formula & system & functional & remark & result \\
\hline
silicon (100)-(2×1) surface in which every dimer carries one OH group and one hydrogen atom (OH always on the same side of the row) & reaction MoO2Cl2 → MoOCl2(H)* + O* (in which the surface's Si-Si bond parts, with what it took from the surface in brackets), 1.18 nm² supercell & r2SCAN+rVV10 & - & d_TS(O–Si) of the bond formed in the reaction 1.74 Å; Si-Si distance at the transition state, for a bond that the reaction breaks 2.61 Å; lower bound on the imaginary frequency of the transition state 83 cm^-1 \\
clean Si(001)-2x1 & reaction H2O(g) → OH* + H* (dissociative adsorption; OH goes to the Si atom and H to the Ge atom) at the two atoms of one dimer (bare Si and bare Ge), 2.36 nm² surface cell & r2SCAN+rVV10 & - & transition-state interatomic distance of the O–Si bond made in the reaction 1.80 Å; transition-state interatomic distance of the H–Ge bond made in the reaction 1.84 Å; d(O–H) at the TS (bond cleaved) 1.30 Å; lower bound on the imaginary frequency of the transition state 1300 cm^-1 \\
amorphous Si2N2O with 1.7 NH2, 3.4 OH and 3.4 NH per nm² & reaction Ru(tmm)(CO)3 → RuC7H6O3* (in which the surface's Si-N bond parts; Ru(tmm)(CO)3 = tricarbonyl(trimethylenemethane)ruthenium), 1.18 nm² cell & r2SCAN+rVV10 & one patch of a glass that a learned potential made; the slab has a lower form & d_TS(O–Si) of the bond formed in the reaction 1.99 Å; d_TS(C–N) of the bond formed in the reaction 1.75 Å; d_TS(Si–N) of the bond cleaved in the reaction 1.89 Å; lower bound on the imaginary frequency of the transition state 241 cm^-1 \\